At the r2SCAN+rVV10 level, Tl2ZnGeSe4 (I-42m) shows an electron effective mass of 0.41 mₑ.

At the r2SCAN+rVV10 level, Rb₂PdSnBr₆ (Fm-3m) shows a magnetic moment of 0.00 μB/atom.

According to r2SCAN, ZnC₄O₄·2H₂O (C2/c) has an electron effective mass of 9.80 mₑ.

At the r2SCAN level, Ba₂PdZn₃Ge₄ (P-4m2) shows a formation energy per atom of -0.47 eV atom⁻¹.